{"formula": "Mo3Te4", "sg": "R-3", "case": "+2% [0001] uniaxial strain", "xc": "r²SCAN+D3(BJ)-ATM", "energy difference ΔE with respect to the unstrained lattice [meV per atom]": 1.013, "uniaxial stress (+ tensile, − compressive) [GPa]": 0.502}
{"formula": "SrPd4O8", "sg": "R-3m", "case": "-3% biaxial strain in the (0001) plane", "xc": "r²SCAN", "energy difference ΔE with respect to the unstrained lattice [meV per atom]": 18.55, "mean biaxial stress (tension positive) [GPa]": -6.655}